First-principles data

Calculations on cleavage fracture on a (111) plane decorated with Cr_Al substitutional defects in Al [Fm$\bar{3}$m] (3.63 Cr atoms/nm² (1 per 4 primitive surface cells), charge-neutral supercell, cleaved between atomic layers 2.30 Å apart, Cr on the relaxed cleavage surface) with r2SCAN meta-GGA yield a Bader charge of Cr of 0.10 e, a shortest Cr-Al distance of 2.735 Å, a height of Cr above the outermost host atom of -0.12 Å and a magnetic moment of Cr of 3.12 μB.